[r²SCAN] La3RhGa3 (C2/m): ρλ along the worst axis = 33.4 ×10⁻¹⁶ Ω m²
[r²SCAN] In₄Y₂La₅ (No. 10): magnetic moment = 0.00 μB/atom